Simulation summary

Within DFT (r2SCAN), V$_{3}$PN(110) in Cmcm, orthorhombic (slab thickness = 5.9 Å) is found to have a mean distance to the nearest neighbour of 1.981 Å, a distance between the film's outermost nuclei of 5.043 Å and a shortest distance between two atoms of 1.862 Å.
A two-dimensional crystal of GeTiSe$_{3}$ in R$\bar{3}$, rhombohedral (1-layer) was studied in r2SCAN+rVV10, where its mean distance to the nearest neighbour equals 2.424 Å, its height between the outermost atoms equals 3.345 Å and its lattice constant a equals 6.356 Å.